Relaxed structures from a DFT study of these cases:
- a 2-atom Au cluster on α-cristobalite SiO2(101) with 2.4 OSiMe3 and 2.4 OH per nm²
- a single Au adatom on α-cristobalite SiO2(101) with 2.4 OSiMe3 and 2.4 OH per nm²
- a 3-atom Au cluster on α-cristobalite SiO2(101) with 2.4 OSiMe3 and 2.4 OH per nm²
- a 4-atom Au cluster on α-cristobalite SiO2(101) with 2.4 OSiMe3 and 2.4 OH per nm²
- a 5-atom Au cluster on α-cristobalite SiO2(101) with 2.4 OSiMe3 and 2.4 OH per nm²
- a 6-atom Au cluster on α-cristobalite SiO2(101) with 2.4 OSiMe3 and 2.4 OH per nm²

They can include metastable forms and reference structures, such as a clean host or a free molecule. Learned potentials proposed many of the starting structures, and made any amorphous part.

A slab (Au2C12H48O64Si36), relaxed in PBEsol with the first 40 atoms held:
162
Lattice="12.8567 0 0 -2.0524 12.6918 0 0 0 30.6" pbc="T T F"
H 7.08 2.814 2
H 3.353 5.987 2
H -0.375 9.16 2
H 8.755 12.333 2
H 1.73 0.184 2.474
H 10.859 3.357 2.474
H 7.132 6.53 2.474
H 3.405 9.703 2.474
O 5.86 1.102 3.332
O 2.133 4.275 3.332
O 11.262 7.448 3.332
O 7.535 10.621 3.332
Si 6.589 2.542 3.355
Si 2.862 5.715 3.355
Si -0.866 8.888 3.355
Si 8.264 12.061 3.355
Si 2.254 0.294 3.843
O 9.266 0.518 3.774
Si 11.383 3.467 3.843
O 5.539 3.691 3.774
Si 7.656 6.64 3.843
O 1.812 6.864 3.774
Si 3.929 9.813 3.843
O 10.942 10.037 3.774
O 0 2.816 3.898
O 9.129 5.989 3.898
O 5.402 9.162 3.898
O 1.675 12.335 3.898
Si 5.232 0.017 4.345
O 2.383 1.84 4.29
Si 1.505 3.19 4.345
O 11.512 5.013 4.29
Si 10.634 6.363 4.345
O 7.785 8.186 4.29
Si 6.907 9.536 4.345
O 4.058 11.358 4.29
O 7.806 2.577 4.414
O 4.078 5.75 4.414
O 0.351 8.923 4.414
O 9.48 12.096 4.414
Si 1.651 8.07 4.845
Si 9.107 1.716 4.855
O 10.412 2.676 4.883
Si 5.377 4.89 4.861
O 6.687 5.844 4.882
O 2.965 9.017 4.883
Si 10.779 11.235 4.856
O -0.769 12.193 4.882
O 5.294 0.657 5.841
O 6.985 10.155 5.848
O 1.496 3.804 5.867
O 10.671 6.959 5.859
O 8.921 1.076 6.331
O 1.413 7.507 6.344
O 10.577 10.611 6.337
O 5.145 4.309 6.355
O 2.066 11.453 7.187
Si 4.817 0.218 7.325
O 5.929 8.232 7.278
Si 6.543 9.729 7.346
O 0.37 1.985 7.368
Si 1.093 3.428 7.4
O 9.589 5.129 7.411
Si 10.236 6.607 7.382
O 3.647 6.978 7.639
O 7.348 3.785 7.705
O 11.085 0.534 7.831
Si 9.591 1.155 7.808
Si 5.841 4.353 7.825
Si 2.166 7.601 7.772
O -0.102 10.044 7.775
Si -1.587 10.7 7.803
O 3.717 1.257 7.901
O 9.166 7.699 7.904
O 5.387 10.748 7.863
O 0.051 4.499 8.059
O 9.674 2.685 8.319
Si 5.107 7.265 8.292
Si 1.382 10.466 8.284
O -1.415 12.237 8.279
O 6.063 0.218 8.364
Si 12.579 0.884 8.377
O 2.396 3.462 8.365
Si 8.809 4.061 8.36
O 5.881 5.857 8.433
O 11.531 6.702 8.366
O 2.272 9.109 8.368
O 7.763 9.836 8.404
O 8.669 0.271 8.81
O 4.991 3.413 8.835
O 1.308 6.721 8.825
Si 5.288 12.034 8.845
Si 3.626 2.543 8.89
Si -0.059 5.867 8.913
Si 9.03 8.956 8.925
O 10.36 9.885 8.862
O 4.981 7.905 9.786
O 1.403 11.132 9.773
O -0.203 1.319 9.931
O 8.606 4.572 9.882
H 4.699 8.834 9.85
H 0.995 12.011 9.863
H 12.03 1.997 10.308
H 0.199 8.791 10.332
O 3.386 2.014 10.397
O 8.829 8.469 10.435
O 5.106 11.498 10.367
H 9.322 4.278 10.513
O -0.231 5.652 10.551
H 7.413 1.92 10.985
H 11.438 8.461 10.991
H 5.699 1.433 11.063
H 2.645 6.934 11.054
C -0.344 8.451 11.226
Au 11.363 3.969 11.274
H 9.593 0.013 11.425
H 1.177 3.868 11.537
C 6.667 1.363 11.58
H 4.208 4.778 11.624
Si 0.251 6.785 11.773
H 6.458 9.736 11.822
Si 5.172 12.304 11.826
H 7.852 5.873 11.945
H 5.978 8.029 11.879
Au 10.146 1.924 11.953
Si 3.213 2.529 11.981
C 2.095 6.762 11.99
Si 8.435 8.263 12.032
H -0.157 9.198 12.015
H 0.768 2.232 12.106
H 9.6 6.052 12.143
C 1.46 3.077 12.249
H 5.447 3.629 12.154
C 4.401 3.931 12.302
C 6.668 8.771 12.308
H 2.44 5.815 12.431
C 6.968 12.478 12.37
C 8.626 6.464 12.46
H 6.586 1.875 12.552
H 3.134 11.187 12.641
H 2.364 7.57 12.691
H 9.584 10.38 12.667
H 2.841 0.228 12.788
H 7.479 11.632 12.849
C 4.159 11.309 13.024
H 9.039 0.633 13.118
H 4.539 0.695 13.076
C 3.503 1.057 13.087
H 10.584 8.981 13.11
C 9.55 9.354 13.066
H 4.596 10.307 13.155
H 1.325 3.464 13.273
H 4.292 4.3 13.336
C -0.536 6.238 13.37
H 11.224 6.326 13.376
H 6.464 8.868 13.388
H 8.522 6.303 13.546
H -0.274 5.195 13.612
H 4.105 11.795 14.011
H 3.245 1.325 14.125
H 9.167 9.404 14.099
H -0.142 6.877 14.18

A slab (Au2C12H48O64Si36), relaxed in rev-vdW-DF2 with the first 40 atoms held:
162
Lattice="12.8567 0 0 -2.0524 12.6918 0 0 0 30.6" pbc="T T F"
H 7.08 2.814 2
H 3.353 5.987 2
H -0.375 9.16 2
H 8.755 12.333 2
H 1.73 0.184 2.474
H 10.859 3.357 2.474
H 7.132 6.53 2.474
H 3.405 9.703 2.474
O 5.86 1.102 3.332
O 2.133 4.275 3.332
O 11.262 7.448 3.332
O 7.535 10.621 3.332
Si 6.589 2.542 3.355
Si 2.862 5.715 3.355
Si -0.866 8.888 3.355
Si 8.264 12.061 3.355
Si 2.254 0.294 3.843
O 9.266 0.518 3.774
Si 11.383 3.467 3.843
O 5.539 3.691 3.774
Si 7.656 6.64 3.843
O 1.812 6.864 3.774
Si 3.929 9.813 3.843
O 10.942 10.037 3.774
O 0 2.816 3.898
O 9.129 5.989 3.898
O 5.402 9.162 3.898
O 1.675 12.335 3.898
Si 5.232 0.017 4.345
O 2.383 1.84 4.29
Si 1.505 3.19 4.345
O 11.512 5.013 4.29
Si 10.634 6.363 4.345
O 7.785 8.186 4.29
Si 6.907 9.536 4.345
O 4.058 11.358 4.29
O 7.806 2.577 4.414
O 4.078 5.75 4.414
O 0.351 8.923 4.414
O 9.48 12.096 4.414
Si 9.107 1.713 4.864
O 10.414 2.677 4.893
Si 5.375 4.887 4.864
O 6.689 5.843 4.892
Si 1.65 8.068 4.851
O 2.966 9.017 4.892
Si 10.778 11.23 4.864
O -0.768 12.192 4.892
O 5.285 0.661 5.842
O 6.994 10.168 5.844
O 1.487 3.811 5.873
O 10.674 6.976 5.856
O 8.928 1.063 6.34
O 1.407 7.486 6.344
O 10.572 10.584 6.34
O 5.13 4.288 6.351
O 5.889 8.244 7.244
O 2.026 11.46 7.191
Si 4.783 0.23 7.324
Si 6.508 9.744 7.331
O 0.36 1.981 7.373
Si 1.07 3.436 7.407
O 9.57 5.128 7.375
Si 10.208 6.617 7.372
O 7.348 3.738 7.682
O 3.64 6.928 7.655
Si 9.589 1.142 7.826
Si 5.847 4.335 7.813
Si 2.164 7.577 7.774
O -0.115 9.998 7.809
Si -1.6 10.67 7.815
O 5.345 10.777 7.809
O 11.084 0.509 7.872
O 3.676 1.279 7.881
O 9.12 7.707 7.876
O 0.007 4.498 8.064
O 9.69 2.682 8.326
Si 8.807 4.051 8.334
Si 5.115 7.248 8.274
O 2.293 9.098 8.35
Si 1.378 10.446 8.291
O -1.399 12.216 8.264
O 6.022 0.238 8.377
Si 12.593 0.864 8.387
O 2.368 3.487 8.389
O 5.926 5.854 8.394
O 11.488 6.711 8.383
O 7.707 9.843 8.42
O 8.641 0.272 8.82
O 4.982 3.42 8.834
O 1.281 6.717 8.825
Si 5.252 12.037 8.831
Si 3.607 2.556 8.889
Si -0.095 5.871 8.922
Si 8.977 8.949 8.924
O 10.314 9.882 8.872
O 8.587 4.599 9.849
O 5.011 7.883 9.775
O 1.417 11.105 9.789
O -0.146 1.295 9.945
H 4.682 8.795 9.866
H 0.976 11.965 9.909
H 0.016 8.774 10.181
O 5.067 11.459 10.34
H 12.064 1.919 10.356
O 3.398 2.029 10.407
O 8.757 8.42 10.422
H 9.262 4.301 10.509
O -0.258 5.677 10.569
H 7.445 1.833 10.849
H 5.714 1.446 10.983
H 2.604 6.99 11.007
H 11.313 8.454 10.953
C -0.46 8.491 11.128
Au 11.352 3.953 11.318
H 4.26 4.942 11.332
H 1.272 3.989 11.389
C 6.684 1.355 11.489
H 7.534 12.461 11.583
H 6.298 9.626 11.67
H 5.556 3.833 11.801
Si 0.205 6.872 11.751
H -0.251 9.299 11.847
Si 5.089 12.269 11.805
Si 3.314 2.718 11.939
Au 10.14 1.896 12.041
C 4.53 4.143 12.038
H 7.728 5.858 12.011
C 2.06 6.94 11.958
H 5.874 7.947 12.042
Si 8.339 8.251 12.024
H 0.878 2.464 12.214
C 1.574 3.315 12.201
H 9.48 6.025 12.193
C 6.562 8.764 12.297
H 6.65 1.926 12.429
H 2.444 6.089 12.537
C 8.514 6.454 12.498
H 2.297 7.859 12.523
H 2.925 11.312 12.502
C 6.859 12.335 12.461
H 9.526 10.374 12.599
C 3.939 11.325 12.929
H 3.007 0.495 12.972
H 4.53 4.581 13.05
C 9.463 9.365 13.038
H 4.28 10.285 13.028
H 7.243 11.48 13.03
H 10.487 8.974 13.112
H 8.965 0.522 13.159
C 3.625 1.377 13.204
H 1.478 3.853 13.157
H 4.67 1.058 13.277
C -0.557 6.388 13.387
H 11.203 6.41 13.386
H 6.406 9.035 13.352
H 8.416 6.33 13.59
H -0.234 5.392 13.721
H 3.887 11.766 13.936
H -0.21 7.119 14.139
H 9.07 9.466 14.063
H 3.313 1.742 14.196

A slab (Au2C12H48O64Si36), relaxed in PBEsol with the first 40 atoms held:
162
Lattice="12.8567 0 0 -2.0524 12.6918 0 0 0 30.6" pbc="T T F"
H 7.08 2.814 2
H 3.353 5.987 2
H -0.375 9.16 2
H 8.755 12.333 2
H 1.73 0.184 2.474
H 10.859 3.357 2.474
H 7.132 6.53 2.474
H 3.405 9.703 2.474
O 5.86 1.102 3.332
O 2.133 4.275 3.332
O 11.262 7.448 3.332
O 7.535 10.621 3.332
Si 6.589 2.542 3.355
Si 2.862 5.715 3.355
Si -0.866 8.888 3.355
Si 8.264 12.061 3.355
Si 2.254 0.294 3.843
O 9.266 0.518 3.774
Si 11.383 3.467 3.843
O 5.539 3.691 3.774
Si 7.656 6.64 3.843
O 1.812 6.864 3.774
Si 3.929 9.813 3.843
O 10.942 10.037 3.774
O 0 2.816 3.898
O 9.129 5.989 3.898
O 5.402 9.162 3.898
O 1.675 12.335 3.898
Si 5.232 0.017 4.345
O 2.383 1.84 4.29
Si 1.505 3.19 4.345
O 11.512 5.013 4.29
Si 10.634 6.363 4.345
O 7.785 8.186 4.29
Si 6.907 9.536 4.345
O 4.058 11.358 4.29
O 7.806 2.577 4.414
O 4.078 5.75 4.414
O 0.351 8.923 4.414
O 9.48 12.096 4.414
Si 9.105 1.724 4.842
O 10.419 2.67 4.883
Si 5.377 4.889 4.863
O 6.687 5.843 4.881
Si 1.652 8.063 4.852
O 2.958 9.022 4.885
Si 10.78 11.236 4.867
O -0.764 12.188 4.882
O 5.307 0.633 5.844
O 1.563 3.808 5.851
O 10.684 6.981 5.851
O 6.911 10.134 5.868
O 8.842 1.141 6.322
O 1.437 7.456 6.338
O 5.153 4.304 6.36
O 10.572 10.672 6.376
O 9.425 5.15 7.225
Si 4.788 0.282 7.331
O 0.387 1.943 7.258
Si 1.061 3.417 7.342
Si 10.159 6.594 7.338
O 5.733 8.302 7.318
O 1.988 11.527 7.282
Si 6.426 9.768 7.381
O 11.019 0.593 7.7
Si 9.538 1.238 7.777
O 3.695 1.383 7.782
O -0.048 4.486 7.847
Si 2.059 7.542 7.832
O 9.087 7.693 7.847
O 7.274 3.738 7.851
Si 5.786 4.382 7.855
O 3.545 6.913 7.889
O -0.194 10.151 7.923
Si -1.703 10.752 7.893
O 5.357 10.865 7.93
Si 12.474 0.971 8.311
O 9.675 2.764 8.317
Si 8.784 4.12 8.309
O 2.163 9.093 8.319
Si 1.333 10.471 8.308
O 5.985 0.289 8.417
O 2.268 3.467 8.425
O 5.906 5.908 8.392
O 11.376 6.585 8.411
Si 5.043 7.293 8.392
O 7.667 9.802 8.425
O -1.61 12.274 8.456
O 8.625 0.396 8.796
O 1.115 6.707 8.836
Si 3.546 2.574 8.878
O 4.86 3.527 8.878
Si -0.182 5.732 8.884
Si 8.928 8.907 8.918
O 10.249 9.857 8.886
Si 5.251 12.156 8.911
O 12.378 1.639 9.789
O 8.867 4.714 9.821
O 5.132 7.983 9.847
H 12.11 2.573 9.854
O 1.459 11.061 9.867
H 8.334 5.502 10.03
H 1.424 12.021 10.05
O 3.331 1.886 10.319
O -0.329 5.153 10.385
O 8.732 8.321 10.402
H 4.414 8.036 10.526
O 5.118 11.822 10.485
H 7.751 2.312 10.765
H 11.294 7.973 11.027
H 6.536 6.231 11.099
H 10.047 0.845 11.191
H 0.225 8.107 11.166
H 6.219 9.752 11.247
H 6.118 1.844 11.294
Au 2.43 9.75 11.306
H 7.995 11.777 11.408
C 7.186 1.799 11.56
C -0.691 7.708 11.645
Si 7.764 0.038 11.782
C 9.637 0.026 11.801
H 0.797 2.989 11.822
H 0.696 1.224 11.932
Si -0.473 5.877 11.9
C 7.215 6.409 11.95
Si 7.985 8.11 11.886
Si 3.058 1.965 11.97
H 7.942 5.585 12.025
H 10.062 5.013 12.098
H 3.692 4.356 12.184
C 6.698 9.409 12.175
H 4.665 0.066 12.295
C 1.236 2.105 12.307
H 1.942 6.127 12.422
H 0.917 12.205 12.371
H 7.332 2.372 12.49
H 5.082 3.303 12.548
C 3.656 0.333 12.646
H -0.786 8.226 12.613
C 3.994 3.416 12.673
C 10.972 4.973 12.715
Au 3.488 8.024 12.729
H 7.131 10.272 12.7
H 10.01 0.154 12.831
H 11.248 3.911 12.831
H 5.886 8.996 12.807
C 1.073 5.642 12.913
H 6.591 6.359 12.86
H 1.316 4.594 13.13
H 4.302 11.146 13.09
C 9.255 8.269 13.241
H 9.814 9.214 13.151
H 9.977 7.441 13.259
C 4.977 11.986 13.337
H 1.063 2.184 13.394
H 3.691 0.354 13.748
H 3.781 3.52 13.75
H 10.746 5.367 13.719
H 6.45 0.045 13.896
H 0.928 6.164 13.875
H 5.756 11.595 14.009
H 8.728 8.285 14.21

A slab (Au2C12H48O64Si36), relaxed in rev-vdW-DF2 with the first 40 atoms held:
162
Lattice="12.8567 0 0 -2.0524 12.6918 0 0 0 30.6" pbc="T T F"
H 7.08 2.814 2
H 3.353 5.987 2
H -0.375 9.16 2
H 8.755 12.333 2
H 1.73 0.184 2.474
H 10.859 3.357 2.474
H 7.132 6.53 2.474
H 3.405 9.703 2.474
O 5.86 1.102 3.332
O 2.133 4.275 3.332
O 11.262 7.448 3.332
O 7.535 10.621 3.332
Si 6.589 2.542 3.355
Si 2.862 5.715 3.355
Si -0.866 8.888 3.355
Si 8.264 12.061 3.355
Si 2.254 0.294 3.843
O 9.266 0.518 3.774
Si 11.383 3.467 3.843
O 5.539 3.691 3.774
Si 7.656 6.64 3.843
O 1.812 6.864 3.774
Si 3.929 9.813 3.843
O 10.942 10.037 3.774
O 0 2.816 3.898
O 9.129 5.989 3.898
O 5.402 9.162 3.898
O 1.675 12.335 3.898
Si 5.232 0.017 4.345
O 2.383 1.84 4.29
Si 1.505 3.19 4.345
O 11.512 5.013 4.29
Si 10.634 6.363 4.345
O 7.785 8.186 4.29
Si 6.907 9.536 4.345
O 4.058 11.358 4.29
O 7.806 2.577 4.414
O 4.078 5.75 4.414
O 0.351 8.923 4.414
O 9.48 12.096 4.414
Si 9.104 1.722 4.847
O 10.42 2.67 4.892
Si 5.375 4.885 4.87
O 6.688 5.842 4.892
Si 1.65 8.059 4.86
O 2.959 9.02 4.895
Si 10.778 11.232 4.875
O -0.763 12.186 4.892
O 5.316 0.629 5.847
O 10.695 6.989 5.849
O 1.571 3.81 5.852
O 6.906 10.136 5.874
O 8.843 1.12 6.322
O 1.424 7.432 6.34
O 5.141 4.275 6.359
O 10.562 10.647 6.38
O 0.363 1.93 7.237
O 9.404 5.137 7.191
Si 4.75 0.268 7.317
Si 1.034 3.41 7.331
Si 10.135 6.589 7.321
O 5.706 8.282 7.295
O 1.948 11.509 7.253
Si 6.393 9.757 7.38
O 11.009 0.548 7.735
O 3.648 1.383 7.725
Si 9.531 1.211 7.785
O -0.086 4.487 7.802
Si 2.047 7.512 7.838
O 9.048 7.693 7.801
O 7.267 3.689 7.851
Si 5.778 4.341 7.858
O 3.53 6.857 7.893
O -0.207 10.09 7.936
Si -1.712 10.717 7.902
O 5.307 10.848 7.923
Si 12.48 0.945 8.309
O 9.684 2.747 8.313
Si 8.783 4.101 8.287
O 2.175 9.07 8.311
Si 1.326 10.442 8.299
O 5.925 0.274 8.434
O 2.227 3.46 8.44
O 5.915 5.877 8.38
O 11.332 6.577 8.423
Si 5.036 7.257 8.372
O -1.588 12.25 8.445
O 7.619 9.784 8.452
O 8.581 0.384 8.786
O 1.084 6.689 8.843
Si 3.51 2.546 8.857
O 4.834 3.495 8.879
Si -0.219 5.711 8.871
Si 8.892 8.879 8.911
O 10.213 9.84 8.897
Si 5.204 12.142 8.911
O 12.417 1.628 9.786
O 8.867 4.731 9.791
O 5.124 7.97 9.822
H 12.113 2.55 9.863
O 1.468 11.053 9.852
H 8.4 5.568 9.957
H 1.378 12.011 10.028
O 3.297 1.8 10.278
O -0.368 5.088 10.358
O 8.706 8.215 10.37
H 4.444 7.923 10.533
O 5.094 11.822 10.494
H 7.784 2.347 10.687
H 11.168 7.897 10.999
H 6.49 6.163 11.079
H 0.095 8.013 11.058
H 8.015 11.943 11.058
H 10.061 1.012 11.232
H 6.143 1.874 11.165
H 6.205 9.738 11.189
Au 2.442 9.728 11.354
C 7.199 1.843 11.469
C -0.799 7.641 11.589
Si 7.798 0.084 11.739
C 9.681 0.078 11.672
H 0.741 2.905 11.817
H 3.562 4.467 11.785
Si 3.078 2.038 11.93
Si -0.582 5.805 11.875
Si 7.94 8.065 11.861
H 0.771 1.145 12.011
H 9.945 4.928 12.024
C 7.108 6.384 11.961
H 7.814 5.557 12.122
C 6.739 9.455 12.103
H 5.03 3.571 12.237
C 1.257 2.08 12.323
H 4.791 0.26 12.35
H 7.308 2.436 12.392
C 3.944 3.632 12.395
H 1.838 5.953 12.426
H -0.845 8.183 12.544
H 7.28 10.329 12.49
C 10.851 4.867 12.641
H 1.085 12.348 12.611
C 3.804 0.524 12.75
H 11.13 3.802 12.709
H 8.063 12.671 12.679
H 6.426 6.398 12.829
Au 3.484 7.98 12.809
H 5.978 9.172 12.849
C 0.934 5.594 12.946
C 9.191 8.206 13.245
H 9.778 9.133 13.155
H 4.324 11.317 13.187
H 1.099 4.565 13.285
H 9.884 7.361 13.31
H 1.115 2.194 13.411
C 5.09 12.088 13.361
H 3.761 3.886 13.451
H 10.621 5.213 13.66
H 3.913 0.673 13.836
H 0.809 6.23 13.838
H 6.689 0.195 13.967
H 5.891 11.628 13.956
H 8.631 8.258 14.194

A slab (Au3C12H48O64Si36, net moment 1 μB), relaxed in r2SCAN+rVV10 with the first 40 atoms held:
163
Lattice="12.8567 0 0 -2.0524 12.6918 0 0 0 30.6" pbc="T T F"
H 7.08 2.814 2
H 3.353 5.987 2
H -0.375 9.16 2
H 8.755 12.333 2
H 1.73 0.184 2.474
H 10.859 3.357 2.474
H 7.132 6.53 2.474
H 3.405 9.703 2.474
O 5.86 1.102 3.332
O 2.133 4.275 3.332
O 11.262 7.448 3.332
O 7.535 10.621 3.332
Si 6.589 2.542 3.355
Si 2.862 5.715 3.355
Si -0.866 8.888 3.355
Si 8.264 12.061 3.355
Si 2.254 0.294 3.843
O 9.266 0.518 3.774
Si 11.383 3.467 3.843
O 5.539 3.691 3.774
Si 7.656 6.64 3.843
O 1.812 6.864 3.774
Si 3.929 9.813 3.843
O 10.942 10.037 3.774
O 0 2.816 3.898
O 9.129 5.989 3.898
O 5.402 9.162 3.898
O 1.675 12.335 3.898
Si 5.232 0.017 4.345
O 2.383 1.84 4.29
Si 1.505 3.19 4.345
O 11.512 5.013 4.29
Si 10.634 6.363 4.345
O 7.785 8.186 4.29
Si 6.907 9.536 4.345
O 4.058 11.358 4.29
O 7.806 2.577 4.414
O 4.078 5.75 4.414
O 0.351 8.923 4.414
O 9.48 12.096 4.414
Si 9.104 1.721 4.839
Si 5.376 4.893 4.844
Si 1.649 8.069 4.837
O 10.41 2.672 4.867
O 6.682 5.845 4.867
O 2.957 9.016 4.866
Si 10.779 11.236 4.855
O -0.773 12.191 4.866
O 5.269 0.619 5.845
O 1.513 3.805 5.848
O 10.674 7.002 5.829
O 6.942 10.163 5.839
O 8.897 1.122 6.318
O 5.178 4.295 6.329
O 1.429 7.475 6.316
O 10.597 10.643 6.348
O 9.643 5.054 7.226
O 5.892 8.225 7.237
Si 4.851 0.185 7.345
O 0.532 1.87 7.313
Si 10.273 6.541 7.322
Si 6.515 9.713 7.33
O 2.14 11.402 7.291
Si 1.14 3.365 7.36
O 3.657 6.921 7.633
O 11.12 0.59 7.665
O 7.395 3.766 7.684
Si 9.615 1.155 7.762
Si 5.888 4.329 7.78
Si 2.158 7.505 7.753
O -0.099 10.093 7.8
Si -1.608 10.667 7.832
O 3.758 1.227 7.913
O 9.159 7.544 7.924
O 5.406 10.718 7.937
O 0.027 4.346 8.011
Si 5.12 7.222 8.246
O 6.143 0.244 8.31
Si 12.577 0.883 8.311
O 2.452 3.455 8.297
Si 8.881 4.059 8.253
O 11.569 6.588 8.276
O 7.786 9.753 8.32
Si 1.401 10.398 8.331
O 9.685 2.663 8.351
O 5.949 5.84 8.365
O 2.232 9.007 8.355
O -1.54 12.172 8.424
O 8.754 0.221 8.745
O 1.319 6.554 8.736
Si 3.668 2.542 8.845
O 5.038 3.398 8.78
O 10.353 9.744 8.808
Si -0.058 5.719 8.868
Si 9.008 8.853 8.867
Si 5.334 12.055 8.851
O 12.486 1.49 9.811
O 8.871 4.675 9.754
O 5.049 7.827 9.75
O 1.444 10.988 9.839
H 12.101 2.364 9.93
H 8.428 5.518 9.888
H 4.614 8.676 9.881
H -0.013 8.448 10.127
H 0.775 11.614 10.133
O 3.415 2.099 10.368
O -0.27 5.424 10.437
O 8.71 8.363 10.366
O 5.146 11.659 10.396
H 7.632 2.077 10.682
H 11.222 8.254 10.777
H 5.938 1.691 10.987
C -0.577 8.195 11.027
H 4.011 5.079 11.152
H 2.375 6.896 11.345
H 9.854 0.228 11.4
C 6.944 1.629 11.406
H 6.319 9.821 11.42
H 0.986 3.723 11.459
H 7.04 5.974 11.605
H 5.357 4.061 11.671
Si -0.056 6.537 11.68
H -0.348 8.971 11.766
Si 5.385 12.563 11.783
Si 3.259 2.815 11.855
C 4.324 4.339 11.893
Si 8.106 8.162 11.884
H 8.735 5.727 12.068
H 5.664 8.342 12.117
H 0.951 2.099 12.154
C 1.457 3.069 12.192
C 7.858 6.354 12.227
C 1.724 6.668 12.192
C 6.499 9.042 12.16
C 7.194 12.563 12.236
H 6.984 2.249 12.305
H 7.562 11.578 12.523
H 3.884 0.575 12.561
H 2.096 5.771 12.685
H 9.436 9.971 12.695
H 3.312 11.596 12.724
H 4.303 4.823 12.872
H 10.711 5.883 12.854
H 1.801 7.499 12.904
H 10.329 8.368 12.966
H 9.423 0.545 13.079
C 3.875 1.556 13.102
C 11.77 5.943 13.108
C 9.38 8.905 13.054
H 6.5 9.508 13.148
C 4.327 11.772 13.091
H 1.298 3.493 13.187
H 7.54 6.229 13.266
Au -1.609 10.573 13.272
Au 0.28 12.236 13.309
H -0.767 4.946 13.42
H 4.726 10.799 13.381
H 4.898 1.661 13.462
H 3.222 1.549 13.989
H -0.973 6.614 13.964
H 4.259 12.382 13.994
H 9.039 8.891 14.089
Au 0.743 9.795 14.344

A slab (Au3C12H48O64Si36, net moment 1 μB), relaxed in r2SCAN+rVV10 with the first 40 atoms held:
163
Lattice="12.8567 0 0 -2.0524 12.6918 0 0 0 30.6" pbc="T T F"
H 7.08 2.814 2
H 3.353 5.987 2
H -0.375 9.16 2
H 8.755 12.333 2
H 1.73 0.184 2.474
H 10.859 3.357 2.474
H 7.132 6.53 2.474
H 3.405 9.703 2.474
O 5.86 1.102 3.332
O 2.133 4.275 3.332
O 11.262 7.448 3.332
O 7.535 10.621 3.332
Si 6.589 2.542 3.355
Si 2.862 5.715 3.355
Si -0.866 8.888 3.355
Si 8.264 12.061 3.355
Si 2.254 0.294 3.843
O 9.266 0.518 3.774
Si 11.383 3.467 3.843
O 5.539 3.691 3.774
Si 7.656 6.64 3.843
O 1.812 6.864 3.774
Si 3.929 9.813 3.843
O 10.942 10.037 3.774
O 0 2.816 3.898
O 9.129 5.989 3.898
O 5.402 9.162 3.898
O 1.675 12.335 3.898
Si 5.232 0.017 4.345
O 2.383 1.84 4.29
Si 1.505 3.19 4.345
O 11.512 5.013 4.29
Si 10.634 6.363 4.345
O 7.785 8.186 4.29
Si 6.907 9.536 4.345
O 4.058 11.358 4.29
O 7.806 2.577 4.414
O 4.078 5.75 4.414
O 0.351 8.923 4.414
O 9.48 12.096 4.414
Si 9.103 1.724 4.831
Si 1.647 8.067 4.84
Si 10.779 11.233 4.849
O 10.412 2.669 4.868
Si 5.377 4.891 4.851
O 6.681 5.846 4.866
O 2.956 9.015 4.867
O -0.777 12.194 4.867
O 5.256 0.62 5.843
O 1.558 3.837 5.829
O 10.677 6.993 5.834
O 6.935 10.148 5.851
O 8.867 1.125 6.303
O 5.195 4.3 6.343
O 1.414 7.477 6.321
O 10.591 10.612 6.327
O 0.404 1.98 7.222
O 9.511 5.131 7.233
Si 4.786 0.252 7.346
Si 1.089 3.445 7.319
Si 10.188 6.599 7.321
O 5.756 8.302 7.264
Si 6.448 9.761 7.346
O 2.049 11.48 7.327
O 11.057 0.589 7.676
Si 9.565 1.203 7.749
O 3.572 6.908 7.725
O 3.712 1.349 7.839
O 7.33 3.779 7.847
Si 5.829 4.374 7.83
Si 2.096 7.556 7.78
O 9.099 7.664 7.847
Si -1.641 10.689 7.818
O -0.022 4.489 7.855
O -0.147 10.083 7.867
O 5.366 10.827 7.9
Si 12.541 0.921 8.194
O 6.061 0.314 8.334
O 9.704 2.724 8.279
Si 8.851 4.099 8.293
O 11.436 6.633 8.348
Si 5.045 7.268 8.286
O 2.224 9.073 8.32
O -1.531 12.247 8.268
O 2.317 3.482 8.357
O 5.912 5.906 8.358
O 7.677 9.775 8.394
Si 1.355 10.446 8.365
O 8.677 0.33 8.752
O 4.907 3.509 8.826
Si -0.143 5.772 8.832
O 1.181 6.697 8.792
O 10.27 9.842 8.809
Si 5.27 12.138 8.849
Si 3.575 2.589 8.867
Si 8.952 8.906 8.881
O 12.53 1.533 9.728
O 8.984 4.666 9.803
O 5 7.86 9.797
H 12.11 2.378 9.928
H 4.562 8.704 9.945
O 1.41 11.05 9.861
H 8.377 5.349 10.103
O 3.32 2.06 10.353
O -0.322 5.277 10.356
O 8.767 8.348 10.373
H 0.594 11.24 10.353
O 5.119 11.749 10.399
H 7.549 2.221 10.614
H -0.129 8.291 10.714
H 6.667 6.112 10.841
H 5.913 1.717 11.042
H 10.997 7.872 10.99
H 6.324 9.811 11.127
H 9.839 0.888 11.256
Au -1.864 12.607 11.277
C 6.949 1.728 11.383
C -0.855 7.86 11.412
H 0.898 3.508 11.496
H 3.887 4.885 11.468
H 2.098 6.747 11.623
H 7.899 11.866 11.637
Si 7.583 0.006 11.721
Si -0.269 6.113 11.792
C 7.212 6.336 11.762
Si 7.951 8.05 11.794
Au -1.251 10.23 11.848
C 9.442 0.102 11.903
Si 3.154 2.552 11.932
H 5.244 3.865 11.927
H 7.941 5.548 11.971
C 4.198 4.084 12.144
C 6.635 9.327 12.05
H 0.808 1.941 12.337
H 7.008 2.344 12.285
C 1.357 2.891 12.27
C 1.462 6.348 12.418
H -0.808 8.343 12.423
H 10.455 5.149 12.535
H 5.75 8.882 12.509
H 6.468 6.278 12.562
H 3.206 0.237 12.745
H 7.011 10.099 12.723
H 1.925 5.442 12.799
H 9.73 0.342 12.931
C 3.686 1.173 13.046
C 11.461 5.215 12.956
H 3.665 11.669 12.958
H 4.764 1.025 13.051
H 11.819 4.195 13.113
H 1.234 3.386 13.236
H 4.14 4.47 13.165
H 1.45 7.084 13.227
H 9.905 7.398 13.221
C 9.116 8.148 13.238
C 4.694 11.943 13.201
H 9.575 9.139 13.328
H 5.205 11.047 13.548
Au 10.832 11.876 13.833
H 11.398 5.7 13.932
H 4.665 12.651 14.032
H 3.368 1.379 14.072
H 8.53 7.983 14.148
